First-principles data

non-crystalline Ga-Zn oxide of metal composition Ga:Zn = 2:1, Zn atom (bonded to 4 O; 2.52 Å from the defect) at interstitial H (charge -1; as a hydroxyl; nearest metals Ga at 2.5 Å, Zn at 2.5 Å, Ga at 2.5 Å, Ga at 2.7 Å and Ga at 2.8 Å) / LAK on r2SCAN geometries (remark: such values missed their lab check; a learned potential made the glass; metals trap two of the electrons) / quadrupole coupling C_Q of ⁶⁷Zn: -13.5 MHz
non-crystalline Ga-Zn oxide of metal composition Ga:Zn = 1:5, Zn atom (bonded to 4 O; 2.56 Å from the defect) at interstitial H (charge -1; as a hydroxyl; nearest metals Zn at 2.3 Å, Zn at 2.4 Å, Zn at 2.6 Å, Ga at 2.6 Å and Zn at 2.6 Å) / LAK on r2SCAN geometries (remark: such values missed their lab check; a learned potential made the glass; metals trap two of the electrons, and in HSE06 such forms are almost never as stable as charge +1; includes a lasting rearrangement of the glass) / quadrupole coupling C_Q of ⁶⁷Zn: 21.6 MHz
non-crystalline Ga-Zn oxide of metal composition Ga:Zn = 1:1, Zn atom (bonded to 4 O; 3.96 Å from the defect) (the lower in coupling of 2 such) at an O vacancy holding one H (charge +1; as H on metal; the missing O was bonded to 3 Ga; nearest metals Ga at 1.9 Å, Ga at 2.4 Å, Ga at 2.8 Å, Zn at 2.9 Å and Zn at 3.4 Å) / LAK on r2SCAN geometries (remark: such values missed their lab check; a learned potential made the glass) / quadrupole coupling C_Q of ⁶⁷Zn: -17.2 MHz
amorphous In-Ga-Zn-O (In:Ga:Zn = 3:1:1), Zn atom (bonded to 4 O at 1.88 to 2.11 Å), defect-free, melt-quenched sample 8 / r2SCAN with semicore states (remark: such values missed their lab check; a learned potential made the glass) / quadrupole coupling C_Q of ⁶⁷Zn: 28.8 MHz
amorphous Ga-Zn oxide (Ga:Zn = 5:1), Zn atom (bonded to 4 O; 3.61 Å from the defect) at an O vacancy holding one H (charge -1; as H on metal; the missing O was bonded to 3 Ga; nearest metals Ga at 1.6 Å, Ga at 2.1 Å, Ga at 2.2 Å, Zn at 3.2 Å and Ga at 3.6 Å) / HSE06 on r2SCAN geometries (remark: such values missed their lab check; a learned potential made the glass; metals trap two of the electrons) / quadrupole coupling C_Q of ⁶⁷Zn: 15.7 MHz
amorphous In-Ga-Zn-O (In:Ga:Zn = 5:1:3), Zn atom (bonded to 4 O; 3.89 Å from the defect) at an O vacancy holding one H (charge -1; as H on metal; the missing O was bonded to 3 In and 1 Zn; nearest metals In at 1.6 Å, In at 2.0 Å, Zn at 2.1 Å, In at 2.7 Å and In at 3.4 Å) / HSE06 on r2SCAN geometries (remark: such values missed their lab check; a learned potential made the glass; it may ionize in a larger cell; metals trap two of the electrons, and in HSE06 such forms are almost never as stable as charge +1) / quadrupole coupling C_Q of ⁶⁷Zn: 18.9 MHz
amorphous In-Ga-Zn-O (In:Ga:Zn = 1:1:4), Zn atom (bonded to 4 O; 3.51 Å from the defect) at interstitial H (charge -1; as a hydroxyl; nearest metals Zn at 2.5 Å, In at 2.6 Å, Zn at 2.9 Å, In at 2.9 Å and Zn at 3.4 Å) / LAK on r2SCAN geometries (remark: such values missed their lab check; a learned potential made the glass; metals trap two of the electrons, and in HSE06 such forms are almost never as stable as charge +1; includes a lasting rearrangement of the glass) / quadrupole coupling C_Q of ⁶⁷Zn: 46.7 MHz
amorphous In-Zn oxide (In:Zn = 1:3), Zn atom (bonded to 4 O; 3.72 Å from the defect) at an O vacancy with one H 3.7 Å away (charge -1; as H on metal; the missing O was bonded to 4 Zn; the metals nearest to the vacant site are Zn at 1.3 Å, Zn at 1.7 Å, Zn at 1.7 Å, Zn at 2.8 Å and In at 3.3 Å) / HSE06 on r2SCAN geometries (remark: such values missed their lab check; a learned potential made the glass; it may ionize in a larger cell; metals trap two of the electrons, and in HSE06 such forms are almost never as stable as charge +1; includes a lasting rearrangement of the glass) / quadrupole coupling C_Q of ⁶⁷Zn: -17.8 MHz
non-crystalline In-Zn oxide of metal composition In:Zn = 1:2, Zn atom (bonded to 4 O; 3.39 Å from the defect) at an O vacancy with one H 2.5 Å away (charge -1; as H on metal; the missing O was bonded to 1 In and 3 Zn; the metals nearest to the vacant site are In at 1.6 Å, Zn at 1.8 Å, Zn at 1.8 Å, Zn at 2.1 Å and In at 3.4 Å) / LAK on r2SCAN geometries (remark: such values missed their lab check; a learned potential made the glass; it may ionize in a larger cell; metals trap two of the electrons, and in HSE06 such forms are almost never as stable as charge +1) / quadrupole coupling C_Q of ⁶⁷Zn: -10.4 MHz
amorphous In-Zn oxide (In:Zn = 1:1), Zn atom (bonded to 4 O; 2.82 Å from the defect) at an O vacancy holding one H (charge -1; as H on metal; the missing O was bonded to 3 In; nearest metals In at 2.1 Å, In at 2.2 Å, In at 2.3 Å, Zn at 3.1 Å and Zn at 3.2 Å) / HSE06 on r2SCAN geometries (remark: such values missed their lab check; a learned potential made the glass; it may ionize in a larger cell; metals trap two of the electrons, and in HSE06 such forms are almost never as stable as charge +1) / quadrupole coupling C_Q of ⁶⁷Zn: 22.1 MHz
amorphous In-Ga-Zn-O (In:Ga:Zn = 2:1:3), Zn atom (bonded to 4 O; 3.68 Å from the defect) at an O vacancy holding one H (charge +1; as H on metal; the missing O was bonded to 4 In; nearest metals In at 2.1 Å, In at 2.2 Å, In at 2.4 Å, In at 2.7 Å and Zn at 3.0 Å) / HSE06 on r2SCAN geometries (remark: such values missed their lab check; a learned potential made the glass) / quadrupole coupling C_Q of ⁶⁷Zn: 19.8 MHz
amorphous In-Ga-Zn-O (In:Ga:Zn = 1:1:2), Zn atom (bonded to 4 O; 3.14 Å from the defect) at an O vacancy (charge +2; the missing O was bonded to 1 Ga and 2 Zn; nearest metals Zn at 2.4 Å, Zn at 2.5 Å, Ga at 3.0 Å, Zn at 3.1 Å and Ga at 3.3 Å) / HSE06 on r2SCAN geometries (remark: such values missed their lab check; a learned potential made the glass) / quadrupole coupling C_Q of ⁶⁷Zn: 21.1 MHz